First-principles data

BaCaSeTe [R3m]
functional: PET-MAD-S 1.6 (machine-learned potential)
min. optical phonon freq. at Γ (imag. as negative): 86.40 cm⁻¹

Hf₃Cr₂C₄N [R3m]
functional: HSE06 hybrid DFT
maximum spin magnetic moment on a single atom: 2.478 μB

MnHg3Se4 [P-43m], spins ferromagnetic
functional: DFT-LDA
electronic DOS in a window of about ±0.4 eV centered on the Fermi energy: 0.142 states/eV per atom
DOS spin polarization near E_F: 6.40 %
maximum spin magnetic moment on a single atom: 3.868 μB

ZrAu3 [Pmmn]
functional: SevenNet-0 (machine-learned potential)
heat of formation: -0.49 eV atom⁻¹